Computed values

## In6TeS2Se3 (#8), 2D form, 1 ML
HSE06+D3(BJ) results
calculated band gap: 2.27 eV

## CdZnS2 (Pna21), (010) surface, 11.9 Å film
r2SCAN+SOC results
remark: doubtful: it includes the strain energy of another functional's geometry
surface formation energy: 0.45 J/m2

## Pd2Ni12Ge7 (P-6)
vdW-DF3-opt2 results
average DOS within approximately ±0.4 eV of the Fermi level: 0.434 states/eV per atom

## InBi (#129)
hybrid DFT (HSE06) results
average DOS within approximately ±0.4 eV of the Fermi level: 0.280 states/eV per atom

## FeIrMnAl (#216)
DFT (LDA) results
remark: doubtful
volume: 11.9 Å3/atom

## LaRu2SiAs (#107)
PET-OMAD-S (machine-learned potential) results
Hill shear modulus: 71.85 GPa
polycrystalline Young's modulus (Hill): 181.9 GPa
elastic stiffness coefficient c11: 236.8 GPa
elastic stiffness coefficient c12: 125.4 GPa
elastic stiffness coefficient c13: 76.24 GPa
elastic stiffness coefficient c33: 171.0 GPa

## Ba2Y2O5 (#12)
DFT-PBEsol results
ΔEf: -3.17 eV atom⁻¹

## BaCuBi (#109), (110) face, 5.0 Å thick
DFT (LDA) results
remark: doubtful: it includes the strain energy of another functional's geometry
surface formation energy: 0.76 J/m2

## CsAuS2 (#127)
DFT (LDA) results
incompressibility: 34 GPa

## Sr2NiF6 (P-3m1)
SCAN+rVV10 results
largest on-site spin moment: 1.745 μ_B

## HfTaS2Se2 (#8)
rev-vdW-DF2 results
calculated band gap: 0.00 eV

## Mg2Cd3SeSTe3 (#20)
DFT-PBEsol results
orientationally averaged effective hole mass (harmonic average): 0.305 m0
ΔE_mix vs. I-4m2 Mg2Cd3Se2Te3 and I-4m2 Mg2Cd3S2Te3: 0.275 meV atom⁻¹

## V3C (#63), point defect Nb_V (15-fold site), 1 out of 18
hybrid DFT (HSE06) results
average DOS within approximately ±0.4 eV of the Fermi level: 0.351 states/eV per atom

## BaLaRu2Ge2 (#99), point defect Pt_Ru, 1 out of 8
r2SCAN+rVV10 results
average DOS within approximately ±0.4 eV of the Fermi level: 0.612 states/eV per atom

## CsAsH2 (Cm), (010) surface, 11.9 Å film
DFT-PBEsol results
conduction band minimum below the vacuum level: 1.70 eV

## CrGe2 (#62), (001) face, 8.2 Å thick
hybrid DFT (HSE06) results
remark: doubtful
work function Φ: 4.02 eV

## Sc3Rh4Cu (R-3m), (10-10) surface, 6.4 Å film
hybrid DFT (HSE06) results
remark: doubtful: it includes the strain energy of another functional's geometry
surface formation energy: 1.99 J/m2

## AuAgCu2 (#47), (110) face, 4.4 Å thick
DFT (r2SCAN) results
mean nearest-neighbor separation: 2.630 angstrom
slab thickness d between the centres of the outermost atoms: 2.497 angstrom
smallest interatomic separation: 2.565 angstrom

## TaSn2Pt2Se10 (#164)
MS1 results
average DOS within approximately ±0.4 eV of the Fermi level: 0.192 states/eV per atom

## Zr4GaGeC2 (#187)
BEEF-vdW results
average DOS within approximately ±0.4 eV of the Fermi level: 0.348 states/eV per atom

## Au2Sn3 (#167), (10-10) face, 8.4 Å thick
DFT-PBEsol results
surface formation energy: 0.51 J/m2

## In3GaAl4P8 (#156), point defect Ge_Al (site 2 of 4), 1 out of 12
hybrid DFT (HSE06) results
remark: doubtful
calculated largest gap near EF: 0.669 eV
M_tot per cell: 1 μ_B

## Mo2TaNbAs6 (#8)
DFT (r2SCAN) results
density ρ: 8.230 g/cc
mean nearest-neighbor separation: 2.526 angstrom
a: 13.92 angstrom
cell length b: 3.308 angstrom
unit cell dimension c: 10.03 angstrom
conventional unit-cell parameter β: 126.9 deg

## La3RhAl3Sn2 (#157), point defect Ge_Sn, 1 out of 6
DFT (r2SCAN) results
substitution energy E_sub: -0.19 eV

## Ru2Co3Ni2 (#160), (11-20) face, 6.4 Å thick
DFT (r2SCAN) results
mean nearest-neighbor separation: 2.394 angstrom
slab thickness d between the centres of the outermost atoms: 5.053 angstrom
smallest interatomic separation: 2.320 angstrom

## LiO2 (Pa-3), (001) surface, 12.0 Å film
r2SCAN+D4 results
remark: doubtful: the cells may be in different spin or electronic states, so their differences needn't come from the stated change
surface formation energy: -0.27 J/m2

## Zr2ZnAl (#139), (100) face, 6.4 Å thick
hybrid DFT (HSE06) results
average DOS within approximately ±0.2 eV of the Fermi level: 0.682 states/eV per atom

## Ag2HgGeS2Te2 (#42), (110) face, 15.0 Å thick
hybrid DFT (HSE06) results
valence band maximum below the vacuum level: 5.38 eV

## Y2Rh2Zn (#71)
HSE03 results
average DOS within approximately ±0.2 eV of the Fermi level: 0.440 states/eV per atom

## LaRh2Si2N (I4/mmm), (100) surface, 4.0 Å film
DFT (r2SCAN) results
mean nearest-neighbor separation: 2.053 angstrom
slab thickness d between the centres of the outermost atoms: 2.318 angstrom
smallest interatomic separation: 1.787 angstrom

## HfTi5Nb2N8 (#139), neutral point defect Vac_N (next to 1 Hf, 2 Nb and 3 Ti), 32-atom simulation cell
r2SCAN+SOC results
average DOS within approximately ±0.4 eV of the Fermi level: 0.440 states/eV per atom

## Hf4Zr2GaBi2 (#38)
MS1 results
remark: doubtful: the cell isn't fully relaxed
ΔEf: -0.44 eV atom⁻¹